Simulation summary

GeTi3O8 in P312, trigonal, -4.5% uniaxial strain parallel to [0001]
functional: GGA-PBEsol
wavenumber of the lowest-lying optical phonon at the Brillouin zone centre (negative if imaginary): -71.88 cm⁻¹

PbSe in Cmcm, orthorhombic, +2.4% strain along the [100] axis, no transverse cell relaxation
functional: rev-vdW-DF2
wavenumber of the lowest-lying optical phonon at the Brillouin zone centre (negative if imaginary): 22.13 cm⁻¹

Ce3ZrO8 in C2/m, monoclinic, at p = 5 GPa
functional: SevenNet-l3i5 (machine-learned potential)
wavenumber of the lowest-lying optical phonon at the Brillouin zone centre (negative if imaginary): 75.11 cm⁻¹

antifluorite Li2Se, (110) plane strained biaxially by +0.5%
functional: GGA-PBE
wavenumber of the lowest-lying optical phonon at the Brillouin zone centre (negative if imaginary): 265.0 cm⁻¹
one-third of the trace of the high-frequency dielectric tensor: 4.343
direction-averaged n(0): 2.084

BaCaTi2O6 in Fm-3m, +2% biaxial strain in the (110) plane
functional: rigid-ion Morse (force field)
wavenumber of the lowest-lying optical phonon at the Brillouin zone centre (negative if imaginary): 50.30 cm⁻¹

hcp Cd
functional: revPBE+D3(BJ)
wavenumber of the lowest-lying optical phonon at the Brillouin zone centre (negative if imaginary): 37.31 cm⁻¹

rhombohedral BaTiO3, (0001) plane strained biaxially by +2%
functional: GGA-PBE
wavenumber of the lowest-lying optical phonon at the Brillouin zone centre (negative if imaginary): 135.5 cm⁻¹
one-third of the trace of the high-frequency dielectric tensor: 5.302
direction-averaged n(0): 2.303
optical anisotropy Δn (n_e − n_o): -0.190
expt.: unstrained BaTiO3 (P4mm): electronic permittivity = 5.76 (approximate, square of visible refractive index 2.4), refractive index = 2.365 (at 546 nm), size of the birefringence = 0.064 (single crystal, at 600 nm)

Ta2CoCu in P4/mmm, tetragonal
functional: EAM (force field)
remark: doubtful: it relaxed to a cell whose proportions differ from the given one's by over 8%
wavenumber of the lowest-lying optical phonon at the Brillouin zone centre (negative if imaginary): 104.1 cm⁻¹

NaTaO3 in R-3, rhombohedral
functional: PET-MAD-S 1.6+D3(BJ) (machine-learned potential)
wavenumber of the lowest-lying optical phonon at the Brillouin zone centre (negative if imaginary): 104.4 cm⁻¹

Mn2RuPtAs2 in Pmn21, orthorhombic
functional: MACE-MPA-0 (machine-learned potential)
wavenumber of the lowest-lying optical phonon at the Brillouin zone centre (negative if imaginary): 34.84 cm⁻¹

KCuH3 in I4/mcm, +1.2% uniaxial strain along [110]
functional: GGA-PBEsol
remark: doubtful: the cells may differ in a second way, such as a distortion that only some of them made, so their differences needn't come from the stated change
wavenumber of the lowest-lying optical phonon at the Brillouin zone centre (negative if imaginary): 79.90 cm⁻¹

InBN2 in P3m1
functional: SevenNet-0 (machine-learned potential)
wavenumber of the lowest-lying optical phonon at the Brillouin zone centre (negative if imaginary): -87.98 cm⁻¹

CdCr2SiO6 in P-3m1, trigonal
functional: MACE-MPA-0 (machine-learned potential)
remark: doubtful: it relaxed to a cell whose proportions differ from the given one's by over 8%
wavenumber of the lowest-lying optical phonon at the Brillouin zone centre (negative if imaginary): -33.38 cm⁻¹

WMoSe4 in P-6m2, hexagonal, +4.5% (0001) biaxial strain, out-of-plane dimension fixed
functional: GFN1-xTB (tight binding)
wavenumber of the lowest-lying optical phonon at the Brillouin zone centre (negative if imaginary): 13.61 cm⁻¹

LaScGe in I4/mmm, tetragonal
functional: r²SCAN
wavenumber of the lowest-lying optical phonon at the Brillouin zone centre (negative if imaginary): 75.97 cm⁻¹

BC2N in Pmm2, -1.5% biaxial strain in the (100) plane
functional: SevenNet-0+D3(BJ) (machine-learned potential)
wavenumber of the lowest-lying optical phonon at the Brillouin zone centre (negative if imaginary): 643.7 cm⁻¹